Calculations on CdTe in F-43m, #216 (in hydrostatic tension) with GGA-PBEsol (remark: not checked against measurements; in r2SCAN an instability sets in before the peak) yield a theoretical isotropic tensile strength σ<sub>th</sub> (first peak in true stress) of 6.26 GPa and an average engineering linear strain at the stress maximum of 14 %.
Calculations on BAs in F-43m, #216 (in hydrostatic tension) with GGA-PBEsol (remark: not checked against measurements) yield a theoretical isotropic tensile strength σ<sub>th</sub> (first peak in true stress) of 23.9 GPa and an average engineering linear strain at the stress maximum of 16 %.